Computed values

A C atom (in a molecule with no bond to the surface; bonded to 3 H and Si; one of 3 alike) of intact adsorbed SiMe3(OMe) on (101)-oriented α-cristobalite SiO2 with a single-silanol surface concentration of 4.9 × 10¹⁴ cm⁻² (coverage 0.61 × 10¹⁴ cm⁻²) was studied in PBEsol ΔSCF on r2SCAN+rVV10 geometries (remark: its lab check passed, but had no case like this), where its C 1s XPS peak position on a binding-energy scale zeroed at the adsorbate-free surface's vacuum level and calibrated with one measured line equals 289.79 eV.